PET-OMat-S (machine-learned potential) gives RuCo2NiSi8 (space group Cmmm) a formation energy per atom of -0.38 eV per atom.

PET-MAD-S 1.6 (machine-learned potential) predicts that trigonal CuZnS2 (space group No. 156) (remark: without LO-TO splitting) has a top zone-centre optical mode of 329 cm-1.